{"formula": "a free-standing (0001) film of 6 cation layers cut from wurtzite (P63mc) GaN", "case": "2×2 cell, with 4 × (F⁻ added on the positive face and H⁺ added on the negative face) per 35 Å² cell", "xc": "r²SCAN+rVV10", "remark": "not checked against measurements; the relaxation didn't fully converge", "mean bond length of NH bound to 3 cations (at the polarization's negative face) [Å]": 1.96, "mean Bader charge of NH bound to 3 cations (at the polarization's negative face) [e]": -1.15}